optB88-vdW//r2SCAN+rVV10 run on bare TiN(100) slab, reaction [C2H2N3]* + Mo(CO)6 → [C2H2N3]Mo(CO)5* + CO at a full inhibitor layer of 1,2,4-triazole (bound by triazole → C2H2N3* + ½ H2; 5.6 per nm²), in-plane cell area 1.78 nm² (remark: not checked against measurements; from a constrained structure, not a true saddle) finished: energy of the transition state with respect to the separated reactants = 0.43 eV, ΔE‡ (from the adsorbed state) = 1.17 eV
transition-state theory on r2SCAN+rVV10 run on amorphous TiO2 with 4.1 OH per nm², carrying the product of O-H* + Ru(cymene)(chd) → O-Ru(cymene)(chd·H)*, reaction Ru(cymene)(chd·H)* + H2 → RuH(cymene)(chd·H)* + H* (with that H on an atom that held the fragment, and then RuC16H24 leaves to the gas), 1.46 nm² cell, gas at 10 Pa (remark: not checked against measurements; a lower path may exist; an upper limit; one patch of a glass that a learned potential made) finished: log10(r_net / s⁻¹) per site at 150 °C, competing reactions neglected = -10.8, log10(r_net / s⁻¹) per site at 250 °C, competing reactions neglected = -8.1, log10(r_net / s⁻¹) per site at 350 °C, competing reactions neglected = -6.3, log10(r_net / s⁻¹) per site at 450 °C, competing reactions neglected = -4.9
r2SCAN+rVV10 run on Cu(111) (clean surface), reaction [C4H7O2]* + Ru(tmm)(CO)3 → [C4H7O2]Ru(tmm)(CO)2* + CO (Ru(tmm)(CO)3 = tricarbonyl(trimethylenemethane)ruthenium) at a full inhibitor layer of butanoic acid (bound by nPrCOOH → C4H7O2* + ½ H2; 6.1 per nm²), less one molecule per cell,, in-plane cell area 1.48 nm² (remark: an unconfirmed saddle) finished: d(Ru–O) of the reacting pair at the TS = 2.79 angstrom, d(Ru–C) of the reacting pair at the TS = 2.74 angstrom
r2SCAN+rVV10 run on amorphous SiO2 with 4.1 OH/nm², reaction O-H* + Mo(NMe2)4 → O-Mo(NMe2)3* + HNMe2 (Mo(NMe2)4 = tetrakis(dimethylamido)molybdenum) at a full inhibitor layer of bis(dimethylamino)dimethylsilane (bound by SiMe2(NMe2)2 + H* → SiC4H12N* + C2H7N; 2.1 per nm²), less one molecule per cell,, in-plane cell area 1.45 nm² (remark: not checked against measurements; one patch of a glass that a learned potential made; the reference layer relaxed to a lower form; the slab has a lower form) finished: energy of the transition state with respect to the separated reactants = -0.26 eV, ΔE‡ (from the adsorbed state) = 0.43 eV, reaction energy to the adsorbed products, relative to the separated reactants = -1.06 eV, reaction energy between isolated reactants and isolated products = -0.60 eV
HSE06-D3(BJ)//r2SCAN+rVV10 run on amorphous HfO2 with 6.7 OH/nm², tetrakis(dimethylamido)hafnium adsorbed on a full inhibitor layer of dichlorodimethylsilane (bound by SiMe2Cl2 + H* → SiC2H6Cl* + HCl; 3.3 per nm²), in-plane cell area 1.19 nm² (remark: not checked against measurements; one patch of a glass that a learned potential made) finished: molecular adsorption energy, E(surface + molecule) − E(surface) − E(molecule) = -0.78 eV
optB88-vdW//r2SCAN+rVV10 run on amorphous-like RuO2 layer on Ru(0001) with 3.8 surface OH per nm² (modelling Ru's native oxide), reaction Ru(chd)(CO)3 → Ru(chd)(CO)2* + CO* (Ru(chd)(CO)3 = tricarbonyl(1,3-cyclohexadiene)ruthenium), in-plane cell area 1.57 nm² (remark: r2SCAN+rVV10 missed its lab check on barriers; its electronic state is in doubt; one patch of a glass that a learned potential made) finished: energy of the transition state with respect to the separated reactants = -0.17 eV
rev-vdW-DF2//r2SCAN+rVV10 run on bare Mo(110), reaction [C5H4N]* + MoO2Cl2 → Cl* + [C5H4N]MoO2Cl* at a full inhibitor layer of pyridine (bound by pyridine → C5H4N* + ½ H2; 4.6 per nm²), 1.54 nm² cell (remark: not checked against measurements; from a constrained structure, not a true saddle) finished: energy of the transition state with respect to the separated reactants = 0.27 eV
optB88-vdW//r2SCAN+rVV10 run on amorphous WO3 with 4.1 OH/nm² (native-oxide model for W) after O-H* + MoOCl4 → O-MoOCl3* + HCl, reaction MoOCl3* + H2 → MoHOCl2* + HCl, in-plane cell area 1.46 nm² (remark: not checked against measurements; one patch of a glass that a learned potential made; the precursor's own reaction is doubtful; the reference surface relaxed to a lower form) finished: ΔE‡ (from the adsorbed state) = 1.47 eV, energy of the transition state with respect to the separated reactants = 1.33 eV, reaction energy to the adsorbed products, relative to the separated reactants = 0.85 eV, reaction energy between isolated reactants and isolated products = 1.23 eV, energy required to desorb the gaseous product = 0.38 eV
transition-state theory on r2SCAN+rVV10 run on Co(0001) (clean surface), reaction [C4H9O3P]H* + Hf(NMe2)4 → [C4H9O3P]Hf(NMe2)3* + HNMe2 (Hf(NMe2)4 = tetrakis(dimethylamido)hafnium) at a full inhibitor layer of butylphosphonic acid (bound by BuPO3H2 → PC4H10O3* + ½ H2; 5.4 per nm²), surface cell area 1.47 nm², p = 10 Pa (remark: not checked against measurements; a structure isn't fully relaxed; from a constrained structure, not a true saddle; with estimated vibrations) finished: Arrhenius parameter Ea for the rate constant from the adsorbed state at 250 °C = 3.88 eV, log₁₀ of the Arrhenius prefactor for the surface reaction starting from the adsorbed state, in s⁻¹, at 250 °C = 9.9, log10[k(250 °C)/s⁻¹] for the adsorbed precursor state reacting = -27.5, log10 of the reactive uptake coefficient at 250 °C = -42.1
rev-vdW-DF2//r2SCAN+rVV10 run on Si(100)-(2×1) surface with one NH2 and one H per dimer and all NH2 groups aligned on one side of the row, reaction N-H* + Hf(MeCp)2Me(OMe) → N-Hf(MeCp)2(OMe)* + CH4 (Hf(MeCp)2Me(OMe) = methoxo(methyl)bis(methylcyclopentadienyl)hafnium), in-plane cell area 1.18 nm² (remark: r2SCAN+rVV10 missed its lab check on barriers; crowded by its periodic images) finished: ΔE‡ (from the adsorbed state) = 1.10 eV
RPBE//r2SCAN+rVV10 run on Ru(0001), with a quarter layer of O in hcp hollows (2×2), tetrakis(tert-butoxo)hafnium adsorbed, 1.76 nm² cell (remark: not checked against measurements; includes a rearrangement of the surface) finished: molecular adsorption energy, E(surface + molecule) − E(surface) − E(molecule) = 3.01 eV
transition-state theory on rev-vdW-DF2//r2SCAN+rVV10 run on W(110) (clean surface), reaction [C6H5FN]* + MoCl5 → Cl* + [C6H5FN]MoCl4* at a full inhibitor layer of FC6H4NH2 (bound by FC6H4NH2 → C6H5NF* + ½ H2; 2.7 per nm²), surface cell area 1.48 nm², p = 10 Pa (remark: not checked against measurements; each molecule is taken to wait as the bound ion; from a constrained structure, not a true saddle; the adsorbed precursor is ionized, so this holds only at about one per cell; the product can fall back, so it assumes a further step that takes 1 s; with estimated vibrations) finished: log10(r_net / s⁻¹) per site at 250 °C, competing reactions neglected = -0.7, log10(r_net / s⁻¹) per site at 400 °C, competing reactions neglected = -3.7, log10(r_net / s⁻¹) per site at 550 °C, competing reactions neglected = -5.7
transition-state theory on rev-vdW-DF2//r2SCAN+rVV10 (no better than guessing on published processes) run on Si(100)-(2×1), with one OH and one H on each dimer, and every OH on the same side of the row versus amorphous SiO2 with 4.1 OH per nm², initial uptake of bis(cyclopentadienyl)ruthenium with no inhibitor, precursor at 10 Pa (remark: this method missed its lab check on sticking probabilities; first steps on ideal surfaces, not a film's selectivity; one patch of a glass that a learned potential made; the slab has a lower form; this approach missed its lab check on selectivity; uptake on hydroxylated Si may be too high) finished: base-10 logarithm of the ratio of the uptake rate on hydroxylated Si to that on SiO2 at 150 °C = -2.2, base-10 logarithm of the ratio of the uptake rate on hydroxylated Si to that on SiO2 at 250 °C = -2.3, base-10 logarithm of the ratio of the uptake rate on hydroxylated Si to that on SiO2 at 350 °C = -2.6
transition-state theory on HSE06-D3(BJ)//r2SCAN+rVV10 run on hydroxylated hexagonal La2O3(0001), with 10.0 OH per nm², reaction C6H6N* + H* → aniline at a full inhibitor layer of aniline (bound by aniline + OH* → C6H6N* + H2O; 3.3 per nm²), 1.20 nm² cell (remark: r2SCAN+rVV10 missed its lab check on layers' densities and losses; the slab has a lower form; the surface has many forms, and lower ones may exist) finished: Arrhenius activation energy in the forward direction at 250 °C = 0.78 eV, common logarithm of the forward-reaction rate coefficient in s⁻¹ at 250 °C = 5.8, log kb (base 10, backward reaction, s⁻¹) at 250 °C = 10.6
optB88-vdW//r2SCAN+rVV10 run on amorphous Al2O3 with 7.2 OH per nm², carrying the product of O-H* + CoCp2 → O-Co(C5H5)* + CpH, reaction Co(C5H5)* + H2 → CoH* + CpH, 1.11 nm² cell (remark: not checked against measurements; a spin crossing wasn't calculated; its electronic state is in doubt; one patch of a glass that a learned potential made; the precursor's own reaction is doubtful; the reference surface isn't in its lowest form; the reference surface relaxed to a lower form; the slab has a lower form; the surface rearranged as it relaxed) finished: energy of the transition state with respect to the separated reactants = 0.22 eV
ωB97M-V//r2SCAN+rVV10 run on non-crystalline Ta2O5 with 4.7 OH nm⁻², on which O-H* + MoOF4 → O-MoOF3* + HF has taken place, reaction MoOF3* + H2 → MoHF3(OH)*, in-plane cell area 1.27 nm² (remark: not checked against measurements; one patch of a glass that a learned potential made; the precursor's own reaction is doubtful; the slab has a lower form) finished: ΔE‡ (from the adsorbed state) = 2.55 eV, energy of the transition state with respect to the separated reactants = 2.47 eV, reaction energy to the adsorbed products, relative to the separated reactants = 1.05 eV
optB88-vdW//r2SCAN+rVV10 run on OH-terminated a-MoO3 (4.1 OH/nm²) as a model for molybdenum native oxide, reaction [C2H5O]* + MoO2Cl2 → Cl* + [C2H5O]MoO2Cl at a full inhibitor layer of ethanol (bound by EtOH + OH* → C2H5O* + H2O; 3.4 per nm²), in-plane cell area 1.46 nm² (remark: not checked against measurements; a structure isn't fully relaxed; from a constrained structure, not a true saddle; one patch of a glass that a learned potential made) finished: energy of the transition state with respect to the separated reactants = -0.47 eV, ΔE‡ (from the adsorbed state) = 0.39 eV
r2SCAN+rVV10 run on amorphous InGaZnO4 with 6.9 OH/nm², reaction HfCp(NMe2)3 → Hf(C5H5)(NMe2)2* + NMe2* (with further changes of bonds; HfCp(NMe2)3 = (cyclopentadienyl)tris(dimethylamido)hafnium), in-plane cell area 1.16 nm² (remark: crowded by its periodic images; one patch of a glass that a learned potential made; the slab has a lower form) finished: Bader partial charge on the reacting O atom in the transition-state structure = -1.29 e, Bader partial charge on the reacting Ga atom in the transition-state structure = 1.92 e, Bader partial charge on the reacting Hf atom in the transition-state structure = 2.38 e, Bader partial charge on the reacting N atom in the transition-state structure = -1.20 e
rev-vdW-DF2//r2SCAN+rVV10 run on (0001) surface of wurtzite CoO bearing 5.7 bridging OH groups per square nanometre, representing cobalt native oxide, reaction O-[C3H9Si]* + Ru(EtCp)2 → O-Ru(EtCp)* + [C3H9Si]EtCp (Ru(EtCp)2 = bis(ethylcyclopentadienyl)ruthenium) at a full inhibitor layer of (dimethylamino)trimethylsilane (bound by SiMe3(NMe2) + H* → SiC3H9* + C2H7N; 2.8 per nm²), less one molecule per cell,, in-plane cell area 1.40 nm² (remark: not checked against measurements; a higher saddle may lie on the way; from a constrained structure, not a true saddle; this method nearly closes the oxide's gap) finished: energy of the transition state with respect to the separated reactants = 2.95 eV, ΔE‡ (from the adsorbed state) = 3.78 eV
transition-state theory on optB88-vdW//r2SCAN+rVV10 run on wurtzite ZnO(0001) surface hydroxylated with 5.6 OH/nm² at bridging sites, reaction O-H* + Ru(dmbd)(CO)3 → O-Ru(CO)3(dmbd·H)* (Ru(dmbd)(CO)3 = tricarbonyl(2,3-dimethylbutadiene)ruthenium), surface cell area 1.08 nm², p = 10 Pa (remark: r2SCAN+rVV10 missed its lab check on sticking probabilities; a lower path may exist; a lower, reacted state exists; the polar slab has an unscreened field; with estimated vibrations) finished: log10[k(250 °C)/s⁻¹] for the adsorbed precursor state reacting = -3.1
transition-state theory on ωB97M-V//r2SCAN+rVV10 run on H-terminated Ge(100)-(2×1), one H per surface dimer atom, tetrakis(dimethylamido)hafnium adsorbed, in-plane cell area 1.28 nm² (remark: not checked against measurements) finished: log10 of the first-order rate constant for molecular desorption in s⁻¹ at 150 °C = 10.5, log10 of the first-order rate constant for molecular desorption in s⁻¹ at 250 °C = 12.2
r2SCAN+rVV10 run on β-Si3N4(0001) with 6.0 Cl and 6.0 NH per nm², reaction Ru(dmbd)(CO)3 → Ru(dmbd)(CO)2* + CO (Ru(dmbd)(CO)3 = tricarbonyl(2,3-dimethylbutadiene)ruthenium), 1.50 nm² cell (remark: not checked against measurements) finished: reaction energy to the adsorbed products, relative to the separated reactants = 1.06 eV, reaction energy between isolated reactants and isolated products = 1.20 eV, energy required to desorb the gaseous product = 0.14 eV